DFT results

Within r2SCAN meta-GGA, CoPt2Ni (P4/mmm) is found to have an electronic density of states near the Fermi level (within about 0.2 eV) of 0.752 states/eV per atom, a Fermi velocity averaged over the Fermi surface of 4.090 10⁵ m/s, a spin polarisation in the vicinity of the Fermi level of -58.91 % and a maximum atom-resolved spin moment of 2.220 μB. Within DFT (PBEsol), HgZn4Se2Te3 (R3m) is found to have a frequency of the lowest Γ-point optical mode (negative values denote imaginary frequencies) of 18.94 cm-1. Within r2SCAN meta-GGA, GaAl3P3Sb (Amm2) is found to have a formation enthalpy of -0.53 eV/atom. tetragonal Au<sub>3</sub>PdHf<sub>2</sub> (No. 99) was studied in DFT-LDA, where its electronic density of states near the Fermi level (within about 0.2 eV) equals 0.299 states/eV per atom. Cd5SeTe4 (R3m) (-3% biaxial strain in the (0001) plane, other dimensions held) was studied in PET-OMat-S (machine-learned potential) (remark: without LO-TO splitting), where its highest phonon wavenumber at q = 0 (without LO–TO splitting) equals 186 cm-1. Within r2SCAN meta-GGA, GaAl3N3P (Cm) is found to have a cell length a of 12.17 angstrom, a b lattice parameter of 3.310 angstrom, a unit-cell edge length c of 5.738 angstrom, a mass density of 3.610 g/cm^3, a mean distance to the closest neighbouring atom of 1.961 angstrom and a β (conventional cell) of 117.1 deg. Pd9AlIn2 (Immm) (+2.4% biaxial strain in the (001) plane) was studied in HSEsol, where its computed E<sub>gap</sub> equals 0.00 eV. orthorhombic SrO<sub>3</sub> (No. 41) was studied in WC, where its effective mass of electrons equals 1.27 m0. Measurements on unstrained BP (F-43m) find a thermal conductivity of 490 W/(m K). zinc-blende BP (F-43m) (-1% biaxial strain in the (110) plane) was studied in DFT (PBEsol), where its frequency of the lowest Γ-point optical mode (negative values denote imaginary frequencies) equals 819.4 cm-1, its orientation-averaged phonon thermal conductivity at room temperature equals 553.5 W/(m K) and its isotropic average of the lattice thermal conductivity tensor at room temperature in the absence of isotopic disorder equals 624.5 W/(m K). trigonal InCdRbCl<sub>6</sub> (No. 149) was studied in r2SCAN meta-GGA, where its static relative permittivity equals 6.0. Within DFT-LDA, trigonal B<sub>3</sub>P<sub>2</sub>N (No. 156) is found to have a formation enthalpy of -0.42 eV/atom. orthorhombic AgCu<sub>3</sub>Nb<sub>6</sub> (No. 38) was studied in PET-OMat-S (machine-learned potential), where its volume equals 16.6 Å³ per atom. Within HSEsol, tetragonal NiPdIn<sub>2</sub> (No. 123) is found to have an electronic density of states near the Fermi level (within about 0.2 eV) of 0.317 states/eV per atom and a Fermi velocity averaged over the Fermi surface of 9.662 10⁵ m/s. Within PET-OMAD-S (machine-learned potential), CaHfPt2Al (I-4m2) is found to have a stiffness matrix element C44 of 25.34 GPa and a Hill-averaged Poisson ratio of 0.394. orthorhombic ZnCd<sub>3</sub>STe<sub>3</sub> (No. 38) was studied in HSE06 hybrid DFT, where its computed E<sub>gap</sub> equals 0.86 eV. rhombohedral PbIn<sub>2</sub>SrCl<sub>6</sub> (No. 146) (fixed CaIn<sub>2</sub>PbCl<sub>6</sub> cell) was studied in HLE17, where its computed smallest valence-to-conduction band gap at the same k-point equals 4.068 eV. rhombohedral Ga<sub>3</sub>InZn<sub>2</sub>O<sub>8</sub> (No. 166) was studied in HSE06 hybrid DFT, where its computed smallest valence-to-conduction band gap at the same k-point equals 3.859 eV. triclinic NbTaSc<sub>2</sub>O<sub>8</sub> (No. 2) was studied in LAK, where its effective mass of electrons equals 0.75 m0. Within PET-OMat-S (machine-learned potential), LaSn2 (Fd-3m) (remark: without LO-TO splitting) is found to have a highest phonon wavenumber at q = 0 (without LO–TO splitting) of 142 cm-1. Within DFT (PBEsol), rhombohedral AlNiPtLa (No. 160) is found to have a stiffness matrix element C13 of 69.22 GPa, a stiffness matrix element C33 of 131.6 GPa, a stiffness matrix element C44 of 23.88 GPa, an orientationally averaged unscreened plasma frequency of 4.742 eV, a ħω_p,ab of 5.178 eV and an intraband plasma frequency ω<sub>p</sub> (E ∥ c) of 3.717 eV. Within DFT (PBEsol), tetragonal Sn<sub>2</sub>ZnHgSb<sub>4</sub> (No. 82) (at 4.5 GPa) is found to have a frequency of the lowest Γ-point optical mode (negative values denote imaginary frequencies) of 11.63 cm-1. orthorhombic ZrTa<sub>2</sub>N<sub>3</sub> (No. 46) was studied in DFT (PBEsol), where its electron-phonon resistivity at 300 K equals 30.3 μΩ·cm. Ca2HgZnSe4 (R3m) was studied in HSE06 hybrid DFT, where its formation enthalpy equals -1.20 eV/atom. Within rVV10, CuC2N3 (Cmcm) (+2% biaxial strain in the (010) plane) (remark: doubtful: it relaxed to a cell whose proportions differ from the given one's by over 8%) is found to have a strain energy E<sub>s</sub> of 1.797 meV/atom and an average in-plane stress (tensile positive) of 1.239 GPa.